Calculated properties

At the r2SCAN+rVV10 level, trigonal Ga1 H1 S1 Si2 (No. 156) shows an energy of formation of -0.28 eV per atom.
At the optB86b-vdW level, hexagonal Lu1 Na1 O2 (No. 194) (at a pressure of 4 GPa) shows a calculated smallest direct gap of 3.777 eV.
According to hybrid DFT (HSE06), tetragonal La2 N1 Sc2 Si2 (No. 139) has a volume of 21.8 Å³ per atom.
At the DFT (PBEsol) level, rhombohedral Ba2 La1 O6 Ta1 (No. 148) shows a lowest optical phonon at the zone centre (negative if imaginary) of 31.53 cm⁻¹, a mean electronic relative permittivity of 4.734, a long-wavelength refractive index (mean over directions) of 2.176 and a birefringence (extraordinary less ordinary index) of -0.032.